{"formula": "Ru2Ir intermetallic", "sg": "P-3m1", "xc": "DFT (PBEsol)", "volume [Å³/atom]": 13.6}